DFT results

With r²SCAN, we obtain for the F-decorated Σ3(112)/[1-10] STGB in fcc-Ir (substitutional (Ir replaced), solute loading 5.52 atoms per nm²) a minimum F-Ir distance of 2.12 Å, a F solute Bader net charge of -0.63 e and a normal expansion relative to the clean grain boundary of -0.03 Å.